Simulation summary

* (010)-oriented Ca₂LaIr surface (space group Pnma), 4.8 Å thick film: mBEEF WF 2.6 eV
* (001)-oriented MgSn₂ surface (space group C2/m), 8.6 Å thick film: MS0 (remark: doubtful) WF 4.2 eV
* (100)-oriented ZrCoGe surface (space group Pnma), 13.0 Å thick film: HSEsol WF 4.7 eV
* (110)-oriented Mg₂AuSn surface (space group P4/mmm), 9.2 Å thick film: HSE03+SOC WF 3.7 eV
* (11-20)-oriented Rh₃Cu surface (space group R-3m), 4.0 Å thick film: r2SCAN+SOC WF 4.2 eV
* (010)-oriented Ag₂SiTe₃ surface (space group Imm2), 19.4 Å thick film: r2SCAN meta-GGA WF 4.8 eV
* (110)-oriented Ti₅WCo₄ surface (space group P4/mmm), 4.3 Å thick film: GGA-PBEsol WF 4.1 eV
* (110)-oriented Nb₃Ni₂ surface (space group I4/mmm), 6.8 Å thick film: HSE06 hybrid DFT WF 4.4 eV
* CoNi4 (space group I4/m), (110) surface, 3.9 Å film: r2SCAN meta-GGA WF 4.2 eV
* (0001)-oriented Ag₂Cu₃ surface (space group R-3m), 10.7 Å thick film: MS-PBEl WF 4.4 eV
* (100)-oriented RuRh₃ surface (space group I4/mmm), 7.5 Å thick film: WC WF 5.2 eV
* (10-10)-oriented La₃AgAl₃Ge₂ surface (space group P-62m), 18.9 Å thick film: r2SCAN+SOC WF 2.4 eV
* (110)-oriented Co₄AgAl₅ surface (space group P4/mmm), 4.0 Å thick film: HISS WF 4.5 eV
* ScZr2P (space group Cmcm), (010) surface, 10.4 Å film: DFT-LDA WF 3.9 eV
* Rh2ZnIn2 (space group P4/mbm), (100) surface, 9.8 Å film: r2SCAN meta-GGA WF 4.3 eV
* (110)-oriented Nb₂CN surface (space group Cmc2₁), 8.2 Å thick film: r2SCAN meta-GGA WF 2.9 eV
* MgNb2Ir2 (space group P4/mbm), (100) surface, 7.6 Å film: GGA-PBEsol WF 4.2 eV
* (110)-oriented Y₃AgZn₂ surface (space group P4/mmm), 5.0 Å thick film: r2SCAN meta-GGA WF 3.3 eV
* (110)-oriented Mg₄TiPt₅ surface (space group P4/mmm), 4.1 Å thick film: HSE06 hybrid DFT WF 4.1 eV
* ordered SnS₀.₂₅Se₁.₇₅, Sb on the Se site (Sb_Se) (site 7 of 7) in a sheet, 1 of 21 replaced: r2SCAN meta-GGA WF 5.9 eV
* MgAgBi, thin film exposing the (110) face, t ≈ 12 Å, outermost Ag atoms replaced with Cu: GGA-PBEsol (remark: doubtful) WF 4.1 eV
* Ba2CaAu (space group R3m), (11-20) surface, 8.9 Å film: GGA-PBEsol WF 2.4 eV
* (110)-oriented MoRh₄ surface (space group I4/m), 8.5 Å thick film: rev-vdW-DF2 WF 4.8 eV
* CrCo₃, thin film exposing the (0001) face, ~8 Å thick: r2SCAN meta-GGA (remark: doubtful: the cells may be in different spin or electronic states, so their differences needn't come from the stated change) WF 5.1 eV